{"formula": "BaCu2S2", "sg": "I4/mmm", "xc": "r2SCAN meta-GGA", "mass per unit volume [g/cm3]": 5.71, "formation energy with respect to competing phases [meV atom⁻¹]": 19, "cohesive energy Ec [eV/atom]": 4.26}
{"formula": "Hf4FeSi", "sg": "P4/mcc, tetragonal", "xc": "r2SCAN meta-GGA", "bulk modulus [GPa]": 136}
{"formula": "Li2TlBi", "sg": "R-3m, rhombohedral", "xc": "r2SCAN+rVV10", "net magnetization [μB per atom]": 0.0}
{"formula": "NaLiMg2P2", "sg": "F-43m", "xc": "r2SCANh", "ΔEf [eV/atom]": -0.8}
{"formula": "strontium peroxide (SrO2)", "sg": "P-6m2, hexagonal", "case": "wavelength: 589", "xc": "HSE06 with independent particles, at 589 nm", "sub-direct-gap refractive index at 589 nm calculated with the HSE06 hybrid functional": 1.68, "birefringence Δn at 589 nm from the HSE06 band structure (for a photon energy below the direct gap)": 0.176}
{"formula": "AuTaO4", "sg": "P21/c, monoclinic", "xc": "PET-MAD, harmonic, on a structure that the potential relaxed and DFT didn't", "lowest Γ-point optical phonon frequency from a machine-learned potential (negative if imaginary) [cm-1]": 64, "maximum phonon frequency at Γ from a machine-learned interatomic potential (no NAC) [cm-1]": 956, "MLIP-predicted frequency of the softest cell-doubling mode (negative for an unstable mode) [cm-1]": 45, "MLIP minimum phonon frequency ω_min (negative if imaginary, otherwise 0) [cm-1]": 0, "maximum phonon frequency (machine-learning potential) [cm-1]": 959, "MLIP-predicted mean phonon wavenumber [cm-1]": 354}
{"formula": "Ca10(PO4)6S", "sg": "P-3, trigonal", "xc": "HSE06 hybrid DFT", "calculated bandgap energy [eV]": 5.2}
{"formula": "CuMg3O4", "sg": "Cmmm, orthorhombic", "xc": "r2SCAN+U", "net magnetization [μB per atom]": 0.0}
{"formula": "AlRhO3", "sg": "R-3, rhombohedral", "xc": "r2SCAN meta-GGA", "net magnetization [μB per atom]": 0.0}
{"formula": "BaY2Te4", "sg": "Pnma, orthorhombic", "xc": "an optimally tuned hybrid with spin-orbit coupling", "calculated bandgap energy [eV]": 1.7}
{"formula": "Ni2Pd7Te", "sg": "C2/m, monoclinic", "xc": "r2SCAN meta-GGA", "remark": "the magnetic order is undecided", "net magnetization [μB per atom]": 0.0}
{"formula": "TiRuIrO6", "sg": "P42nm", "xc": "r2SCAN+U", "cell volume per atom [Å3/atom]": 11}
{"formula": "HgGeMoBr6", "sg": "P-1, triclinic", "xc": "r2SCAN+rVV10", "calculated direct band gap [eV]": 1.44}
{"formula": "TiVF6", "sg": "Fm-3m, cubic", "xc": "r2SCAN meta-GGA", "maximum local moment m_max [μB]": 1.99, "saturation magnetization [T]": 0.00, "energy of the lowest non-ferromagnetic order relative to the ferromagnetic state [meV per magnetic atom]": -2}
{"formula": "AgInSn2SiN4", "sg": "P21/c, monoclinic", "xc": "r2SCAN+rVV10", "calculated direct band gap [eV]": 0.61}
{"formula": "gray arsenic", "sg": "R-3m, rhombohedral", "xc": "DFT-LDA", "calculated bandgap energy [eV]": 0.0, "experiment": "As (amorphous): band gap = 1.18 eV (300 K)"}
{"formula": "BaCaPd2O5", "sg": "Cmcm, orthorhombic", "xc": "r2SCAN meta-GGA", "net magnetization [μB per atom]": 0.0}
{"formula": "LaWO5", "sg": "Cmmm, orthorhombic", "xc": "r2SCAN+rVV10", "calculated bandgap energy [eV]": 0.9}
{"formula": "Rb2ZnCr2Se4", "sg": "P42/nnm, tetragonal", "xc": "r2SCAN+rVV10", "cell volume per atom [Å3/atom]": 27}
{"formula": "Mn2MoO6", "sg": "Pbcn, orthorhombic", "xc": "r2SCAN meta-GGA", "cell volume per atom [Å3/atom]": 10}
{"formula": "Fe3Sb2O7Br", "sg": "R3m", "xc": "r2SCAN+U+rVV10", "ΔEf [eV/atom]": -1.4}
{"formula": "MgMoO3", "sg": "Cmcm", "xc": "r2SCAN+U", "cell volume per atom [Å3/atom]": 11}
{"formula": "CaC2As2", "sg": "P-1, triclinic", "xc": "r2SCAN meta-GGA", "ΔEf [eV/atom]": -0.5}
{"formula": "Cu5FeSc6O13", "sg": "P3m1", "xc": "r2SCAN+U", "cell volume per atom [Å3/atom]": 13}